Calculated properties

Compound, System, Functional, Remark, Result
amorphous HfO2 with 6.7 OH per nm², "reaction AsH3 → AsH2* + H*, 1.19 nm² cell, gas at 10 Pa", transition-state theory on ωB97M-V//r2SCAN+rVV10, "r2SCAN+rVV10 missed its lab check on sticking probabilities; one patch of a glass that a learned potential made; the product can fall back, so it assumes a further step that takes 1 s; with estimated vibrations", "log10 of the net rate per site in s⁻¹ at 150 °C, for this reaction in the absence of competing ones -29.0; log10 of the net rate per site in s⁻¹ at 250 °C, for this reaction in the absence of competing ones -25.8; log10 of the net rate per site in s⁻¹ at 350 °C, for this reaction in the absence of competing ones -23.5; log10 of the net rate per site in s⁻¹ at 450 °C, for this reaction in the absence of competing ones -21.9"
bare Ru(0001) slab, "reaction Ru(tmm)(CO)3 → Ru(tmm)(CO)2* + CO* (Ru(tmm)(CO)3 = tricarbonyl(trimethylenemethane)ruthenium) at a full inhibitor layer of 1,2,4-triazole (bound by triazole → C2H3N3*; 3.8 per nm²), supercell area 1.57 nm², p_gas = 10 Pa", transition-state theory on rev-vdW-DF2//r2SCAN+rVV10, "not checked against measurements; an unconfirmed saddle; the inhibitors move aside, over an unknown barrier; the product can fall back, so it assumes a further step that takes 1 s; with estimated vibrations", "log10 of the net rate per site in s⁻¹ at 150 °C, for this reaction in the absence of competing ones -6.6; log10 of the net rate per site in s⁻¹ at 250 °C, for this reaction in the absence of competing ones -5.8; log10 of the net rate per site in s⁻¹ at 350 °C, for this reaction in the absence of competing ones -6.8"
OH-terminated amorphous SiO2 (4.1 OH nm⁻²), "reaction [C6H4N3]* + Hf(NMe2)4 → NMe2* + [C6H4N3]Hf(NMe2)3 (Hf(NMe2)4 = tetrakis(dimethylamido)hafnium) at a full inhibitor layer of benzotriazole (bound by benzotriazole + OH* → C6H4N3* + H2O; 2.1 per nm²), less one molecule per cell,, supercell area 1.45 nm², p_gas = 10 Pa", transition-state theory on optB88-vdW//r2SCAN+rVV10, not checked against measurements; an unconfirmed saddle; one patch of a glass that a learned potential made; the reference layer relaxed to a lower form; the slab has a lower form; with estimated vibrations, "log10 of the net rate per site in s⁻¹ at 150 °C, for this reaction in the absence of competing ones 4.1; log10 of the net rate per site in s⁻¹ at 250 °C, for this reaction in the absence of competing ones 3.1; log10 of the net rate per site in s⁻¹ at 350 °C, for this reaction in the absence of competing ones 2.1"
bare W(110) slab, "reaction MoF6 → MoF5* + F* at a full inhibitor layer of trimethoxy(propyl)silane (bound by Si(nPr)(OMe)3 → SiC5H13O2* + CH2O* + ½ H2; 2.0 per nm²), supercell area 1.48 nm², p_gas = 10 Pa", transition-state theory on rev-vdW-DF2//r2SCAN+rVV10, "not checked against measurements; from a constrained structure, not a true saddle; the adsorbed precursor is ionized, so this holds only at about one per cell; the inhibitors move aside, over an unknown barrier; the product can fall back, so it assumes a further step that takes 1 s; with estimated vibrations", "log10 of the net rate per site in s⁻¹ at 250 °C, for this reaction in the absence of competing ones 2.2; log10 of the net rate per site in s⁻¹ at 400 °C, for this reaction in the absence of competing ones 1.4; log10 of the net rate per site in s⁻¹ at 550 °C, for this reaction in the absence of competing ones 0.4"
clean TiN (100) facet, "reaction Ru(tmm)(CO)3 → Ru(tmm)(CO)2* + CO* (Ru(tmm)(CO)3 = tricarbonyl(trimethylenemethane)ruthenium) at a full inhibitor layer of acetic acid (bound by AcOH → C2H3O2* + ½ H2; 5.6 per nm²), less one molecule per cell,, supercell area 1.78 nm², p_gas = 10 Pa", transition-state theory on optB88-vdW//r2SCAN+rVV10, "not checked against measurements; no saddle was found; the product can fall back, so it assumes a further step that takes 1 s; the products lie above the transition state; with estimated vibrations", "log10 of the net rate per site in s⁻¹ at 150 °C, for this reaction in the absence of competing ones -11.1; log10 of the net rate per site in s⁻¹ at 250 °C, for this reaction in the absence of competing ones -11.3; log10 of the net rate per site in s⁻¹ at 350 °C, for this reaction in the absence of competing ones -11.6"
a-Si3N4 with 4.3 NH2/nm² and 4.3 NH/nm², "reaction NH2* + PhSH → SPh* + NH3 (PhSH = benzenethiol), supercell area 1.16 nm², p_gas = 10 Pa", transition-state theory on rev-vdW-DF2//r2SCAN+rVV10, this method missed its lab check on sticking probabilities; a lower path may exist; its edge-sharing tetrahedra may be unusually reactive; one patch of a glass that a learned potential made; the slab has a lower form, "log10 of the net rate per site in s⁻¹ at 150 °C, for this reaction in the absence of competing ones -4.7; log10 of the net rate per site in s⁻¹ at 250 °C, for this reaction in the absence of competing ones -4.0; log10 of the net rate per site in s⁻¹ at 350 °C, for this reaction in the absence of competing ones -3.5; log10 of the net rate per site in s⁻¹ at 450 °C, for this reaction in the absence of competing ones -3.1"
OH-terminated amorphous Al2O3 (7.2 OH nm⁻²), "reaction O-H* + SiH3Cl → O-SiH2Cl* + H2, supercell area 1.11 nm², p_gas = 10 Pa", transition-state theory on HSE06-D3(BJ)//r2SCAN+rVV10, r2SCAN+rVV10 missed its lab check on sticking probabilities; a higher saddle may lie on the way; includes a surface proton's move; one patch of a glass that a learned potential made; other bonds change too; the slab has a lower form; with estimated vibrations, "log10 of the net rate per site in s⁻¹ at 150 °C, for this reaction in the absence of competing ones -1.5; log10 of the net rate per site in s⁻¹ at 250 °C, for this reaction in the absence of competing ones -1.2; log10 of the net rate per site in s⁻¹ at 350 °C, for this reaction in the absence of competing ones -1.0; log10 of the net rate per site in s⁻¹ at 450 °C, for this reaction in the absence of competing ones -0.9"
clean NiAl (110) facet, "reaction HfCl4 → HfCl3* + Cl* at a full inhibitor layer of aniline (bound by aniline → C6H6N* + ½ H2; 4.3 per nm²), less one molecule per cell,, supercell area 0.92 nm², p_gas = 10 Pa", transition-state theory on r2SCAN+rVV10, "not checked against measurements; from a constrained structure, not a true saddle; the product can fall back, so it assumes a further step that takes 1 s; the top may be a constrained point on the way into the layer; with estimated vibrations", "log10 of the net rate per site in s⁻¹ at 150 °C, for this reaction in the absence of competing ones -5.7; log10 of the net rate per site in s⁻¹ at 250 °C, for this reaction in the absence of competing ones -7.0; log10 of the net rate per site in s⁻¹ at 350 °C, for this reaction in the absence of competing ones -7.9"
"amorphous Si2N2O with surface coverages of 1.7 nm⁻² for NH2, 3.4 nm⁻² for OH and 3.4 nm⁻² for NH", "reaction N-H* + Ge2H6 → N-GeH2(GeH3)* + H2, supercell area 1.18 nm², p_gas = 10 Pa", transition-state theory on optB88-vdW//r2SCAN+rVV10, r2SCAN+rVV10 missed its lab check on sticking probabilities; its edge-sharing tetrahedra may be unusually reactive; one patch of a glass that a learned potential made; the slab has a lower form; with estimated vibrations, "log10 of the net rate per site in s⁻¹ at 150 °C, for this reaction in the absence of competing ones -15.3; log10 of the net rate per site in s⁻¹ at 250 °C, for this reaction in the absence of competing ones -12.6; log10 of the net rate per site in s⁻¹ at 350 °C, for this reaction in the absence of competing ones -10.7; log10 of the net rate per site in s⁻¹ at 450 °C, for this reaction in the absence of competing ones -9.3"
OH-terminated amorphous TiO2 (4.1 OH nm⁻²), "reaction C4H12NSi* + H2O → C4H13NOSi + H* at a full inhibitor layer of bis(dimethylamino)dimethylsilane (bound by SiMe2(NMe2)2 + H* → SiC4H12N* + C2H7N; 2.0 per nm²), supercell area 1.46 nm², p_gas = 10 Pa", transition-state theory on rev-vdW-DF2//r2SCAN+rVV10, r2SCAN+rVV10 missed its lab check on layers' densities and losses; one patch of a glass that a learned potential made; the loss may only thin the layer; with estimated vibrations, "log10 of the net rate per site in s⁻¹ at 150 °C, for this reaction in the absence of competing ones -7.0; log10 of the net rate per site in s⁻¹ at 250 °C, for this reaction in the absence of competing ones -5.8; log10 of the net rate per site in s⁻¹ at 350 °C, for this reaction in the absence of competing ones -4.9; log10 of the net rate per site in s⁻¹ at 450 °C, for this reaction in the absence of competing ones -4.3"
Si(100)-(2×1) with one Si–NH2 and one Si–H per dimer and all Si–NH2 sites along the same edge of the row, "reaction N-H* + SiMe3(NMe2) → N-SiMe3* + HNMe2 (SiMe3(NMe2) = (dimethylamino)trimethylsilane), supercell area 1.18 nm², p_gas = 10 Pa", transition-state theory on ωB97M-V//r2SCAN+rVV10, r2SCAN+rVV10 missed its lab check on sticking probabilities, "log10 of the net rate per site in s⁻¹ at 150 °C, for this reaction in the absence of competing ones -12.1; log10 of the net rate per site in s⁻¹ at 250 °C, for this reaction in the absence of competing ones -10.3; log10 of the net rate per site in s⁻¹ at 350 °C, for this reaction in the absence of competing ones -9.0; log10 of the net rate per site in s⁻¹ at 450 °C, for this reaction in the absence of competing ones -8.1"
bare C54-phase TiSi2(001), "reaction [C4H9S]* + MoO2Cl2 → Cl* + [C4H9S]MoO2Cl at a full inhibitor layer of butanethiol (bound by BuSH → C4H9S* + H*; 5.1 per nm²), supercell area 1.57 nm², p_gas = 10 Pa", transition-state theory on r2SCAN+rVV10, "not checked against measurements; from a constrained structure, not a true saddle; the slab has a lower form; the true top may be higher; with estimated vibrations", "log10 of the net rate per site in s⁻¹ at 250 °C, for this reaction in the absence of competing ones -5.8; log10 of the net rate per site in s⁻¹ at 400 °C, for this reaction in the absence of competing ones -5.0; log10 of the net rate per site in s⁻¹ at 550 °C, for this reaction in the absence of competing ones -4.5"
"Mo native oxide, modeled as a-MoO3 with 4.1 OH/nm²", "reaction [C2H5O]* + MoCl5 → Cl* + [C2H5O]MoCl4 at a full inhibitor layer of ethanol (bound by EtOH + OH* → C2H5O* + H2O; 3.4 per nm²), less one molecule per cell,, supercell area 1.46 nm², p_gas = 10 Pa", transition-state theory on rev-vdW-DF2//r2SCAN+rVV10, not checked against measurements; in the adsorbed product the ligand only bridges to the surface; one patch of a glass that a learned potential made; with estimated vibrations, "log10 of the net rate per site in s⁻¹ at 250 °C, for this reaction in the absence of competing ones 2.7; log10 of the net rate per site in s⁻¹ at 400 °C, for this reaction in the absence of competing ones 1.8; log10 of the net rate per site in s⁻¹ at 550 °C, for this reaction in the absence of competing ones 1.2"
bare Cu(111) slab, "reaction Ru(tmm)(CO)3 → Ru(tmm)(CO)2* + CO* (Ru(tmm)(CO)3 = tricarbonyl(trimethylenemethane)ruthenium) at a full inhibitor layer of trichloro(propyl)silane (bound by Si(nPr)Cl3 → SiC3H7Cl2* + Cl*; 2.0 per nm²), supercell area 1.48 nm², p_gas = 10 Pa", transition-state theory on optB88-vdW//r2SCAN+rVV10, "not checked against measurements; a spectator ligand has slipped on or left its metal; the inhibitors move aside, over an unknown barrier; the product can fall back, so it assumes a further step that takes 1 s; with estimated vibrations", "log10 of the net rate per site in s⁻¹ at 150 °C, for this reaction in the absence of competing ones -31.3; log10 of the net rate per site in s⁻¹ at 250 °C, for this reaction in the absence of competing ones -27.9; log10 of the net rate per site in s⁻¹ at 350 °C, for this reaction in the absence of competing ones -25.5"
amorphous WO3 with 4.1 OH per nm² (a model of tungsten's native oxide), "reaction O-H* + MoOCl4 → O-MoCl4(OH)*, 1.46 nm² cell, gas at 10 Pa", transition-state theory on r2SCAN+rVV10, "this method missed its lab check on sticking probabilities; one patch of a glass that a learned potential made; other bonds change too; the product can fall back, so it assumes a further step that takes 1 s; the saddle may be that of another motion; with estimated vibrations", "log10 of the net rate per site in s⁻¹ at 150 °C, for this reaction in the absence of competing ones -11.1; log10 of the net rate per site in s⁻¹ at 250 °C, for this reaction in the absence of competing ones -11.7; log10 of the net rate per site in s⁻¹ at 350 °C, for this reaction in the absence of competing ones -12.1; log10 of the net rate per site in s⁻¹ at 450 °C, for this reaction in the absence of competing ones -12.4"
Cu2O(100) with 5.6 bridging OH/nm² (model of native copper oxide), "reaction O-H* + MoCl5 → O-MoCl4* + HCl at a full inhibitor layer of aniline (bound by aniline + OH* → C6H6N* + H2O; 4.2 per nm²), supercell area 1.43 nm², p_gas = 10 Pa", transition-state theory on HSE06-D3(BJ)//r2SCAN+rVV10, "not checked against measurements; its electronic state is in doubt; the adsorbed precursor is ionized, so this holds only at about one per cell; with estimated vibrations", "log10 of the net rate per site in s⁻¹ at 250 °C, for this reaction in the absence of competing ones -14.5; log10 of the net rate per site in s⁻¹ at 400 °C, for this reaction in the absence of competing ones -11.3; log10 of the net rate per site in s⁻¹ at 550 °C, for this reaction in the absence of competing ones -9.2"
"model Ru native oxide: disordered RuO2 overlayer on Ru(0001), 3.8 OH per nm²", "reaction O-H* + Hf(NMe2)4 → O-Hf(NMe2)3* + HNMe2 (Hf(NMe2)4 = tetrakis(dimethylamido)hafnium) at a full inhibitor layer of (dimethylamino)trimethylsilane (bound by SiMe3(NMe2) + H* → SiC3H9* + C2H7N; 2.5 per nm²), less one molecule per cell,, supercell area 1.57 nm², p_gas = 10 Pa", transition-state theory on r2SCAN+rVV10, "not checked against measurements; from a constrained structure, not a true saddle; one patch of a glass that a learned potential made; the top may be a constrained point on the way into the layer; with estimated vibrations", "log10 of the net rate per site in s⁻¹ at 150 °C, for this reaction in the absence of competing ones -1.3; log10 of the net rate per site in s⁻¹ at 250 °C, for this reaction in the absence of competing ones -1.7; log10 of the net rate per site in s⁻¹ at 350 °C, for this reaction in the absence of competing ones -1.9"
"native cobalt oxide, modelled as wurtzite CoO(0001) with 5.7 bridging OH/nm²", "reaction MoCl5 → MoCl4* + Cl*, supercell area 1.40 nm², p_gas = 10 Pa", transition-state theory on rev-vdW-DF2//r2SCAN+rVV10, "this method missed its lab check on sticking probabilities; a higher saddle may lie on the way; a lower path may exist; includes a rearrangement of the surface; its electronic state is in doubt; other bonds change too; the product can fall back, so it assumes a further step that takes 1 s; this method nearly closes the oxide's gap", "log10 of the net rate per site in s⁻¹ at 150 °C, for this reaction in the absence of competing ones -1.4; log10 of the net rate per site in s⁻¹ at 250 °C, for this reaction in the absence of competing ones -1.1; log10 of the net rate per site in s⁻¹ at 350 °C, for this reaction in the absence of competing ones -0.9; log10 of the net rate per site in s⁻¹ at 450 °C, for this reaction in the absence of competing ones -0.8"
OH-terminated amorphous Ta2O5 (4.7 OH nm⁻²), "reaction Mo(CO)6 → Mo(CO)5* + CO, supercell area 1.27 nm², p_gas = 10 Pa", transition-state theory on r2SCAN+rVV10, this method missed its lab check on sticking probabilities; one patch of a glass that a learned potential made; the slab has a lower form, "log10 of the net rate per site in s⁻¹ at 150 °C, for this reaction in the absence of competing ones -6.1; log10 of the net rate per site in s⁻¹ at 250 °C, for this reaction in the absence of competing ones -5.0; log10 of the net rate per site in s⁻¹ at 350 °C, for this reaction in the absence of competing ones -4.3; log10 of the net rate per site in s⁻¹ at 450 °C, for this reaction in the absence of competing ones -3.7"
bare Co(0001) slab, "reaction C4H9S* → C4H8 + SH* at a full inhibitor layer of butanethiol (bound by BuSH → C4H9S* + ½ H2; 6.1 per nm²), lateral cell area: 1.47 nm²", transition-state theory on optB88-vdW//r2SCAN+rVV10, r2SCAN+rVV10 missed its lab check on layers' densities and losses; a higher saddle may lie on the way; with estimated vibrations, "log10 of the net rate per site in s⁻¹ at 150 °C, for this reaction in the absence of competing ones -10.7; log10 of the net rate per site in s⁻¹ at 250 °C, for this reaction in the absence of competing ones -6.1; log10 of the net rate per site in s⁻¹ at 350 °C, for this reaction in the absence of competing ones -3.0; log10 of the net rate per site in s⁻¹ at 450 °C, for this reaction in the absence of competing ones -0.8"